Calculated properties

LAK on r2SCAN geometries run on amorphous Ga2O3, Ga atom (neighbours O at 1.81, 1.90, 1.92 and 2.03 Å; nearest metal Ga at 2.84 Å; 2.18 Å from the defect) at an O vacancy with one H 2.1 Å away (charge 0; as H on metal; the missing O was bonded to 2 Ga; the metals nearest to the vacant site are Ga at 1.2 Å, Ga at 2.2 Å, Ga at 3.2 Å, Ga at 3.5 Å and Ga at 3.5 Å) (remark: not checked against measurements; a learned potential made the glass; the isotropic part lacks core polarization; this form is never the stable one in HSE06) finished: A_iso(⁶⁹Ga) = 183 MHz, principal value of A(⁶⁹Ga) with the smallest magnitude = 167 MHz, principal ⁶⁹Ga hyperfine coupling constant of intermediate magnitude = 170 MHz, largest-magnitude ⁶⁹Ga A-tensor principal component = 211 MHz